Formula & Symmetry & Functional & Result \\
\hline
monoclinic CaLuCuTe₃ & P2₁/m, monoclinic & r²SCAN+rVV10 & cell volume per atom 28.1 Å³/atom \\
orthorhombic BaSc₂Te₄ & Cmcm, orthorhombic & r²SCAN+rVV10 & average Bader volume of Ba 27.6 Å3; average Bader volume of Sc 12.1 Å3; average Bader volume of Te 42.9 Å3 \\
tetragonal CaMg₆In₂ & P4/mmm, tetragonal & r2SCAN & CIE 1976 lightness 90; CIELAB red-green coordinate a* 2; CIELAB b* (+ yellow, − blue) 0.00; CIELAB chroma C* 2 \\
Fe8Co2Ga & C2/m & r2SCAN & electronic DOS at the Fermi energy 0.45 per eV per atom \\